{"formula": "Sc6Rh2Au", "sg": "Immm, No. 71", "xc": "r²SCAN", "Re(ε) at 633 nm": -2.6, "imaginary dielectric function ε2(633 nm)": 19}
{"formula": "ordered Ba0.25Sr0.75Pd2", "sg": "R3m, No. 160", "xc": "r²SCAN", "Re(ε) at 633 nm": 4.6, "imaginary dielectric function ε2(633 nm)": 23}
{"formula": "Ta2NbRh", "sg": "P42/mmc, No. 131", "xc": "r²SCAN", "Re(ε) at 633 nm": -2.2, "imaginary dielectric function ε2(633 nm)": 40}
{"formula": "Pd4Cu5Al", "sg": "P-1, No. 2", "xc": "r²SCAN", "Re(ε) at 633 nm": -10, "imaginary dielectric function ε2(633 nm)": 19}
{"formula": "Pd3Cu2Al", "sg": "Cmmm, No. 65", "xc": "r²SCAN", "Re(ε) at 633 nm": -9.3, "imaginary dielectric function ε2(633 nm)": 16}
{"formula": "Ta2RhPd6", "sg": "C2/m", "xc": "r²SCAN", "Re(ε) at 633 nm": 2.6, "imaginary dielectric function ε2(633 nm)": 26}
{"formula": "La2IrPdC", "sg": "P4/mmm, No. 123", "xc": "r²SCAN", "Re(ε) at 633 nm": -1.6, "imaginary dielectric function ε2(633 nm)": 18}
{"formula": "RhZnAl2", "sg": "I-4m2, No. 119", "xc": "r²SCAN", "Re(ε) at 633 nm": 1.8, "imaginary dielectric function ε2(633 nm)": 15}
{"formula": "YPtAg", "sg": "P-1, No. 2", "xc": "r²SCAN", "Re(ε) at 633 nm": -0.17, "imaginary dielectric function ε2(633 nm)": 12}
{"formula": "Ba3Sn11", "sg": "Immm, No. 71", "xc": "r²SCAN", "Re(ε) at 633 nm": -8.4, "imaginary dielectric function ε2(633 nm)": 26}
{"formula": "Ca2Rh4InGe3", "sg": "P-4m2, No. 115", "xc": "r²SCAN", "Re(ε) at 633 nm": -6.4, "imaginary dielectric function ε2(633 nm)": 16}
{"formula": "Au3Sb", "sg": "Pmmn", "xc": "r²SCAN", "Re(ε) at 633 nm": -19, "imaginary dielectric function ε2(633 nm)": 20}